DFT results

At the r²SCAN+rVV10 level, a Pca2_1 HfO2 (100) slab in vacuum (8 cation layers) (c as the polar axis, unpassivated) (remark: not checked against measurements) shows a polar displacement in the film's middle as a share of the bulk's (along the bulk's direction) of 92 %, a polar displacement of the cations relative to the anions in the film's middle (in-plane magnitude) of 0.263 Å and a polar displacement of the cations relative to the anions in the film's middle (out-of-plane magnitude) of 0.000 Å.
At the r²SCAN+rVV10 level, a Pca2_1 Hf0.5Zr0.5O2 (100) slab in vacuum (6 cation layers) (polar c axis, alternating Hf and Zr planes, under -1.5% biaxial strain, clean surfaces) (remark: not checked against measurements) shows a polar displacement in the film's middle as a share of the bulk's (along the bulk's direction) of 84 %, a polar displacement of the cations relative to the anions in the film's middle (in-plane magnitude) of 0.263 Å and a polar displacement of the cations relative to the anions in the film's middle (toward the positive face) of 0.005 Å.
According to r²SCAN+rVV10, a Pca2_1 ZrO2 (101) slab in vacuum (7 cation layers) (c as the polar axis, unpassivated) (remark: not checked against measurements; it may have no barrier to the lower form; only metastable) has a polar displacement in the film's middle as a share of the bulk's (along the bulk's direction) of 83 %, a polar displacement of the cations relative to the anions in the film's middle (in-plane magnitude) of 0.274 Å and a polar displacement of the cations relative to the anions in the film's middle (toward the positive face) of 0.076 Å.
According to r²SCAN+rVV10, the 5-cation-layer free-standing (11-20) slab of hexagonal wurtzite AlN (P63mc) (before adsorption) (remark: not checked against measurements) has a polar displacement in the film's middle as a share of the bulk's (along the bulk's direction) of 103 %, a polar displacement of the cations relative to the anions in the film's middle (in-plane magnitude) of 0.604 Å and a polar displacement of the cations relative to the anions in the film's middle (out-of-plane magnitude) of 0.000 Å.